Crystal; System; Functional; Remark; s-orbital spin population in the atom's PAW sphere [electrons]; on-site p spin magnetisation within the PAW radius [electrons]; Spin-up minus spin-down d occupation in the atom's PAW sphere [electrons]
a-InGaZnO4 at a low density of 5.53 g/cm³; "Ga atom (neighbours O at 1.78, 1.86 and 1.89 Å; nearest metal In at 2.89 Å; 1.71 Å from the defect) with the most spin in its sphere at an O vacancy (charge +1; the missing O was bonded to 1 In and 2 Ga; nearest metals Ga at 1.7 Å, In at 1.8 Å, Ga at 2.5 Å, Zn at 3.4 Å and In at 3.4 Å)"; LAK on r2SCAN geometries; "a learned potential made the glass; this form is never the stable one in HSE06"; 0.063; 0.085; 0.013